Computed values

Within r2SCAN with spin–orbit coupling, electrons in K2ZnCr4O14·2H2O (P-1) (remark: The electrons are so heavy that they may hop rather than move in bands, which the calculation assumes) is found to have a Seebeck coefficient at 300 K and a carrier concentration of 1e+18 cm⁻³ of -701 μV/K, a Seebeck coefficient at 300 K and a carrier concentration of 1e+19 cm⁻³ of -502 μV/K, a Seebeck coefficient at 300 K and a carrier concentration of 1e+20 cm⁻³ of -304 μV/K and a Seebeck coefficient at 300 K and a carrier concentration of 1e+21 cm⁻³ of -109 μV/K.

Electrons in BaTe2O6 (Cmcm, orthorhombic) was studied in HSE06 with spin–orbit coupling, where its Seebeck coefficient at 300 K and a carrier concentration of 1e+18 cm⁻³ equals -512 μV/K, its Seebeck coefficient at 300 K and a carrier concentration of 1e+19 cm⁻³ equals -316 μV/K, its Seebeck coefficient at 300 K and a carrier concentration of 1e+20 cm⁻³ equals -137 μV/K and its Seebeck coefficient at 300 K and a carrier concentration of 1e+21 cm⁻³ equals -37 μV/K.

Holes in BeCdSi2P4 (I-4, tetragonal) was studied in HSE06 with spin–orbit coupling, where its Seebeck coefficient at 300 K and a carrier concentration of 1e+18 cm⁻³ equals 502 μV/K, its Seebeck coefficient at 300 K and a carrier concentration of 1e+19 cm⁻³ equals 311 μV/K, its Seebeck coefficient at 300 K and a carrier concentration of 1e+20 cm⁻³ equals 149 μV/K and its Seebeck coefficient at 300 K and a carrier concentration of 1e+21 cm⁻³ equals 70 μV/K.

Holes in C14H16N14Zn (C2/m, monoclinic) was studied in HSE06 with spin–orbit coupling (remark: The holes are so heavy that they may hop rather than move in bands, which the calculation assumes), where its Seebeck coefficient at 300 K and a carrier concentration of 1e+18 cm⁻³ equals 726 μV/K, its Seebeck coefficient at 300 K and a carrier concentration of 1e+19 cm⁻³ equals 528 μV/K, its Seebeck coefficient at 300 K and a carrier concentration of 1e+20 cm⁻³ equals 329 μV/K and its Seebeck coefficient at 300 K and a carrier concentration of 1e+21 cm⁻³ equals 123 μV/K.

Within HSE06 with spin–orbit coupling, electrons in Cu4HfTe4 (I-42m, tetragonal) is found to have a Seebeck coefficient at 300 K and a carrier concentration of 1e+18 cm⁻³ of -571 μV/K, a Seebeck coefficient at 300 K and a carrier concentration of 1e+19 cm⁻³ of -373 μV/K, a Seebeck coefficient at 300 K and a carrier concentration of 1e+20 cm⁻³ of -187 μV/K and a Seebeck coefficient at 300 K and a carrier concentration of 1e+21 cm⁻³ of -51 μV/K.

Within HSE06 with spin–orbit coupling, electrons in Ti3Sn7O20 (Cmmm, orthorhombic) is found to have a Seebeck coefficient at 300 K and a carrier concentration of 1e+18 cm⁻³ of -553 μV/K, a Seebeck coefficient at 300 K and a carrier concentration of 1e+19 cm⁻³ of -357 μV/K, a Seebeck coefficient at 300 K and a carrier concentration of 1e+20 cm⁻³ of -178 μV/K and a Seebeck coefficient at 300 K and a carrier concentration of 1e+21 cm⁻³ of -63 μV/K.

Within r2SCAN with spin–orbit coupling, electrons in Mg3MoO6 (R3, rhombohedral) is found to have a Seebeck coefficient at 300 K and a carrier concentration of 1e+18 cm⁻³ of -730 μV/K, a Seebeck coefficient at 300 K and a carrier concentration of 1e+19 cm⁻³ of -531 μV/K, a Seebeck coefficient at 300 K and a carrier concentration of 1e+20 cm⁻³ of -335 μV/K and a Seebeck coefficient at 300 K and a carrier concentration of 1e+21 cm⁻³ of -154 μV/K.

Within r2SCAN with spin–orbit coupling, holes in HfOSe (P2_13, cubic) is found to have a Seebeck coefficient at 300 K and a carrier concentration of 1e+18 cm⁻³ of 525 μV/K, a Seebeck coefficient at 300 K and a carrier concentration of 1e+19 cm⁻³ of 329 μV/K, a Seebeck coefficient at 300 K and a carrier concentration of 1e+20 cm⁻³ of 148 μV/K and a Seebeck coefficient at 300 K and a carrier concentration of 1e+21 cm⁻³ of 41 μV/K.

Electrons in ZnAlON (Pmc21) was studied in r2SCAN with spin–orbit coupling, where its Seebeck coefficient at 300 K and a carrier concentration of 1e+18 cm⁻³ equals -330 μV/K, its Seebeck coefficient at 300 K and a carrier concentration of 1e+19 cm⁻³ equals -149 μV/K and its Seebeck coefficient at 300 K and a carrier concentration of 1e+20 cm⁻³ equals -40 μV/K.

Within HSE06 with spin–orbit coupling, electrons in C2H4AgN5O5 (Cc) (remark: The electrons are so heavy that they may hop rather than move in bands, which the calculation assumes) is found to have a Seebeck coefficient at 300 K and a carrier concentration of 1e+18 cm⁻³ of -769 μV/K, a Seebeck coefficient at 300 K and a carrier concentration of 1e+19 cm⁻³ of -570 μV/K, a Seebeck coefficient at 300 K and a carrier concentration of 1e+20 cm⁻³ of -372 μV/K and a Seebeck coefficient at 300 K and a carrier concentration of 1e+21 cm⁻³ of -172 μV/K.

Electrons in monoclinic double perovskite Sr2InNbO6 was studied in r2SCAN with spin–orbit coupling, where its Seebeck coefficient at 300 K and a carrier concentration of 1e+18 cm⁻³ equals -589 μV/K, its Seebeck coefficient at 300 K and a carrier concentration of 1e+19 cm⁻³ equals -394 μV/K, its Seebeck coefficient at 300 K and a carrier concentration of 1e+20 cm⁻³ equals -227 μV/K and its Seebeck coefficient at 300 K and a carrier concentration of 1e+21 cm⁻³ equals -126 μV/K.

Holes in Ca4GeN4 (P2_1/c, monoclinic) was studied in r2SCAN with spin–orbit coupling, where its Seebeck coefficient at 300 K and a carrier concentration of 1e+18 cm⁻³ equals 670 μV/K, its Seebeck coefficient at 300 K and a carrier concentration of 1e+19 cm⁻³ equals 472 μV/K, its Seebeck coefficient at 300 K and a carrier concentration of 1e+20 cm⁻³ equals 279 μV/K and its Seebeck coefficient at 300 K and a carrier concentration of 1e+21 cm⁻³ equals 112 μV/K.

Electrons in magnesium metaphosphate (C2/c, monoclinic) was studied in r2SCAN with spin–orbit coupling, where its Seebeck coefficient at 300 K and a carrier concentration of 1e+18 cm⁻³ equals -408 μV/K, its Seebeck coefficient at 300 K and a carrier concentration of 1e+19 cm⁻³ equals -217 μV/K and its Seebeck coefficient at 300 K and a carrier concentration of 1e+20 cm⁻³ equals -70 μV/K.

Holes in monoclinic lanthanum niobate was studied in r2SCAN with spin–orbit coupling, where its Seebeck coefficient at 300 K and a carrier concentration of 1e+18 cm⁻³ equals 688 μV/K, its Seebeck coefficient at 300 K and a carrier concentration of 1e+19 cm⁻³ equals 490 μV/K, its Seebeck coefficient at 300 K and a carrier concentration of 1e+20 cm⁻³ equals 294 μV/K and its Seebeck coefficient at 300 K and a carrier concentration of 1e+21 cm⁻³ equals 115 μV/K.

Electrons in BaZr2F10 (C2/c, monoclinic) was studied in HSE06 with spin–orbit coupling, where its Seebeck coefficient at 300 K and a carrier concentration of 1e+18 cm⁻³ equals -676 μV/K, its Seebeck coefficient at 300 K and a carrier concentration of 1e+19 cm⁻³ equals -478 μV/K, its Seebeck coefficient at 300 K and a carrier concentration of 1e+20 cm⁻³ equals -280 μV/K and its Seebeck coefficient at 300 K and a carrier concentration of 1e+21 cm⁻³ equals -89 μV/K.

Within r2SCAN with spin–orbit coupling, electrons in Bi2OS2 (Cmc21) (remark: The undoped crystal's own electrons and holes change the coefficient by 10 μV/K or more up to 10¹⁸ per cm³ at 900 K, and the second set's often at heavier doping and lower temperature too. Those values hang on the gap, and on giving electrons and holes the same relaxation time. r2SCAN usually makes a gap too narrow. HSE06 gives these bands a gap of 1.29 eV) is found to have a Seebeck coefficient at 300 K and a carrier concentration of 1e+18 cm⁻³ of -368 μV/K, a Seebeck coefficient at 300 K and a carrier concentration of 1e+19 cm⁻³ of -183 μV/K, a Seebeck coefficient at 300 K and a carrier concentration of 1e+20 cm⁻³ of -56 μV/K and a Seebeck coefficient at 300 K and a carrier concentration of 1e+21 cm⁻³ of -43 μV/K.

Holes in lithium tantalate (Pnma, orthorhombic) was studied in r2SCAN with spin–orbit coupling, where its Seebeck coefficient at 300 K and a carrier concentration of 1e+18 cm⁻³ equals 694 μV/K, its Seebeck coefficient at 300 K and a carrier concentration of 1e+19 cm⁻³ equals 497 μV/K, its Seebeck coefficient at 300 K and a carrier concentration of 1e+20 cm⁻³ equals 304 μV/K and its Seebeck coefficient at 300 K and a carrier concentration of 1e+21 cm⁻³ equals 141 μV/K.

Within HSE06 with spin–orbit coupling, electrons in SD-Li2PO2N is found to have a Seebeck coefficient at 300 K and a carrier concentration of 1e+18 cm⁻³ of -426 μV/K, a Seebeck coefficient at 300 K and a carrier concentration of 1e+19 cm⁻³ of -233 μV/K and a Seebeck coefficient at 300 K and a carrier concentration of 1e+20 cm⁻³ of -80 μV/K.

Holes in Ag2CuAsS4 (I-4, tetragonal) was studied in HSE06 with spin–orbit coupling, where its Seebeck coefficient at 300 K and a carrier concentration of 1e+18 cm⁻³ equals 602 μV/K, its Seebeck coefficient at 300 K and a carrier concentration of 1e+19 cm⁻³ equals 406 μV/K, its Seebeck coefficient at 300 K and a carrier concentration of 1e+20 cm⁻³ equals 223 μV/K and its Seebeck coefficient at 300 K and a carrier concentration of 1e+21 cm⁻³ equals 83 μV/K.

Electrons in Cd3ZnO4 (P-43m, cubic) was studied in r2SCAN with spin–orbit coupling (remark: The undoped crystal's own electrons and holes change the coefficient by 10 μV/K or more up to 10¹⁸ per cm³ at 600 K and up to 10¹⁹ at 900 K, and the second set's often at heavier doping and lower temperature too. Those values hang on the gap, and on giving electrons and holes the same relaxation time. r2SCAN usually makes a gap too narrow. HSE06 gives these bands a gap of 1.21 eV), where its Seebeck coefficient at 300 K and a carrier concentration of 1e+18 cm⁻³ equals -156 μV/K and its Seebeck coefficient at 300 K and a carrier concentration of 1e+19 cm⁻³ equals -60 μV/K.

Holes in LiYSiO4 (P2_1/c, monoclinic) was studied in r2SCAN with spin–orbit coupling, where its Seebeck coefficient at 300 K and a carrier concentration of 1e+18 cm⁻³ equals 625 μV/K, its Seebeck coefficient at 300 K and a carrier concentration of 1e+19 cm⁻³ equals 427 μV/K, its Seebeck coefficient at 300 K and a carrier concentration of 1e+20 cm⁻³ equals 235 μV/K and its Seebeck coefficient at 300 K and a carrier concentration of 1e+21 cm⁻³ equals 82 μV/K.

Electrons in BaAl4Sb2O12 (I4/m, tetragonal) was studied in HSE06 with spin–orbit coupling, where its Seebeck coefficient at 300 K and a carrier concentration of 1e+18 cm⁻³ equals -388 μV/K, its Seebeck coefficient at 300 K and a carrier concentration of 1e+19 cm⁻³ equals -199 μV/K and its Seebeck coefficient at 300 K and a carrier concentration of 1e+20 cm⁻³ equals -62 μV/K.

Holes in SnSbBS4 (P21) was studied in HSE06 with spin–orbit coupling, where its Seebeck coefficient at 300 K and a carrier concentration of 1e+18 cm⁻³ equals 594 μV/K, its Seebeck coefficient at 300 K and a carrier concentration of 1e+19 cm⁻³ equals 396 μV/K, its Seebeck coefficient at 300 K and a carrier concentration of 1e+20 cm⁻³ equals 202 μV/K and its Seebeck coefficient at 300 K and a carrier concentration of 1e+21 cm⁻³ equals 43 μV/K.

Electrons in CaSc2O4 (Cmcm) was studied in r2SCAN with spin–orbit coupling, where its Seebeck coefficient at 300 K and a carrier concentration of 1e+18 cm⁻³ equals -493 μV/K, its Seebeck coefficient at 300 K and a carrier concentration of 1e+19 cm⁻³ equals -297 μV/K, its Seebeck coefficient at 300 K and a carrier concentration of 1e+20 cm⁻³ equals -123 μV/K and its Seebeck coefficient at 300 K and a carrier concentration of 1e+21 cm⁻³ equals -33 μV/K.

Within r2SCAN with spin–orbit coupling, electrons in Cd2GeSiAs4 (I-4, tetragonal) (remark: The undoped crystal's own electrons and holes change the coefficient by 10 μV/K or more up to 10¹⁸ per cm³ at 900 K, and the second set's often at heavier doping and lower temperature too. Those values hang on the gap, and on giving electrons and holes the same relaxation time. r2SCAN usually makes a gap too narrow. HSE06 gives these bands a gap of 1.01 eV) is found to have a Seebeck coefficient at 300 K and a carrier concentration of 1e+18 cm⁻³ of -146 μV/K, a Seebeck coefficient at 300 K and a carrier concentration of 1e+19 cm⁻³ of -46 μV/K and a Seebeck coefficient at 300 K and a carrier concentration of 1e+20 cm⁻³ of -51 μV/K.

Holes in Sr5Bi2OS (P4/mmm, tetragonal) was studied in HSE06 with spin–orbit coupling, where its Seebeck coefficient at 300 K and a carrier concentration of 1e+18 cm⁻³ equals 324 μV/K, its Seebeck coefficient at 300 K and a carrier concentration of 1e+19 cm⁻³ equals 150 μV/K and its Seebeck coefficient at 300 K and a carrier concentration of 1e+20 cm⁻³ equals 32 μV/K.

Electrons in strontium magnesium tantalate (P-3m1, trigonal) was studied in HSE06 with spin–orbit coupling, where its Seebeck coefficient at 300 K and a carrier concentration of 1e+18 cm⁻³ equals -445 μV/K, its Seebeck coefficient at 300 K and a carrier concentration of 1e+19 cm⁻³ equals -253 μV/K, its Seebeck coefficient at 300 K and a carrier concentration of 1e+20 cm⁻³ equals -106 μV/K and its Seebeck coefficient at 300 K and a carrier concentration of 1e+21 cm⁻³ equals -54 μV/K.

Holes in Bi6WO12 (R-3) was studied in HSE06 with spin–orbit coupling, where its Seebeck coefficient at 300 K and a carrier concentration of 1e+18 cm⁻³ equals 536 μV/K, its Seebeck coefficient at 300 K and a carrier concentration of 1e+19 cm⁻³ equals 340 μV/K, its Seebeck coefficient at 300 K and a carrier concentration of 1e+20 cm⁻³ equals 167 μV/K and its Seebeck coefficient at 300 K and a carrier concentration of 1e+21 cm⁻³ equals 66 μV/K.

Within r2SCAN+U with spin–orbit coupling, holes in MgNiF6 (R-3, rhombohedral) (remark: The holes are so heavy that they may hop rather than move in bands, which the calculation assumes) is found to have a Seebeck coefficient at 300 K and a carrier concentration of 1e+18 cm⁻³ of 851 μV/K, a Seebeck coefficient at 300 K and a carrier concentration of 1e+19 cm⁻³ of 653 μV/K, a Seebeck coefficient at 300 K and a carrier concentration of 1e+20 cm⁻³ of 454 μV/K and a Seebeck coefficient at 300 K and a carrier concentration of 1e+21 cm⁻³ of 255 μV/K.

Holes in Zn3Al2Se6 (R3, rhombohedral) was studied in r2SCAN with spin–orbit coupling, where its Seebeck coefficient at 300 K and a carrier concentration of 1e+18 cm⁻³ equals 557 μV/K, its Seebeck coefficient at 300 K and a carrier concentration of 1e+19 cm⁻³ equals 360 μV/K, its Seebeck coefficient at 300 K and a carrier concentration of 1e+20 cm⁻³ equals 176 μV/K and its Seebeck coefficient at 300 K and a carrier concentration of 1e+21 cm⁻³ equals 56 μV/K.

Holes in PrOBr (P4/nmm) was studied in HSE06, where its Seebeck coefficient at 300 K and a carrier concentration of 1e+18 cm⁻³ equals 728 μV/K, its Seebeck coefficient at 300 K and a carrier concentration of 1e+19 cm⁻³ equals 530 μV/K, its Seebeck coefficient at 300 K and a carrier concentration of 1e+20 cm⁻³ equals 332 μV/K and its Seebeck coefficient at 300 K and a carrier concentration of 1e+21 cm⁻³ equals 136 μV/K.

Within r2SCAN with spin–orbit coupling, holes in Mg3In2Se6 (R3, rhombohedral) is found to have a Seebeck coefficient at 300 K and a carrier concentration of 1e+18 cm⁻³ of 553 μV/K, a Seebeck coefficient at 300 K and a carrier concentration of 1e+19 cm⁻³ of 357 μV/K, a Seebeck coefficient at 300 K and a carrier concentration of 1e+20 cm⁻³ of 176 μV/K and a Seebeck coefficient at 300 K and a carrier concentration of 1e+21 cm⁻³ of 56 μV/K.